Calculated properties

Compound; Symmetry; Case; Method; Remark; Result
trigonal Mo₃ReS₆Se₂; No. 156; +4.5% biaxial strain in the (0001) plane, other dimensions held; GFN1-xTB (tight binding); doubtful: it relaxed to a cell whose proportions differ from the given one's by over 8%; "electronic DOS in a window of about ±0.4 eV centered on the Fermi energy 0.254 states/eV per atom; elastic strain energy 39.06 meV per atom; avg. in-plane stress (+ = tension) 7.102 GPa"
polarite (BiPd); -; -; PBE; -; electronic DOS in a window of about ±0.4 eV centered on the Fermi energy 0.447 states/eV per atom
orthorhombic Hf₂WTaO₈; No. 65; -; LAK; doubtful; electronic DOS in a window of about ±0.4 eV centered on the Fermi energy 0.457 states/eV per atom
orthorhombic VMoGe₄; No. 26; -; LDA; -; electronic DOS in a window of about ±0.4 eV centered on the Fermi energy 0.446 states/eV per atom